[r2SCAN] CsTe2O6 (Fd-3m): main component Vzz of the EFG tensor at Cs = 0.00 ×10²¹ V/m², main component Vzz of the EFG tensor at Te = -6.85 ×10²¹ V/m², Te-site field-gradient asymmetry parameter = 0.00, main component Vzz of the EFG tensor at O = 15.9 ×10²¹ V/m², O-site field-gradient asymmetry parameter = 0.30, modulus of the oxygen nuclear quadrupole coupling e²Qq/h = 9.86 MHz
[r2SCAN shifted to the HSE06 gap] CuYO3 (Pbcm): refractive index na at 589 nm = 2.30, refractive index at 589 nm for light polarized along b = 2.56, refractive index at 589 nm for light polarized along c = 2.92
[r2SCAN+rVV10] In4Te3Se (P2/c): C46 = 4.3 GPa
[r2SCAN shifted to the HSE06 gap] Sc2CaS4 (Fd-3m): photon energy at which the direct absorption coefficient reaches 10 μm⁻¹ = 3.67 eV, direct absorption coefficient at 589 nm = 0.00 per μm, photovoltaic efficiency limit of a 0.5 μm film from direct optical transitions = 2.7 %
[r2SCAN] AlIr4La2Si3 (P-4m2): reflectance at a wavelength of 450 nm = 44 %, reflectance at a wavelength of 550 nm = 45 %, reflectance at a wavelength of 633 nm = 50 %, reflectance at a wavelength of 650 nm = 52 %
[r2SCAN+U] V2TaBaO8 (P1): modulus of the tantalum nuclear quadrupole coupling e²Qq/h = 691 MHz, Ta NQR frequency ν_NQR (highest line) = 141 MHz
[r2SCAN] Al3Pt2Ir (P4/mmm), iridium-193 Mössbauer spectra: Ir Mössbauer isomer shift with respect to iridium metal = -0.15 mm/s
[r2SCAN] FeNa3S3 (P2_1/c): ⟨μ_spin(Fe)⟩ including induced moments = 4.65 μ_B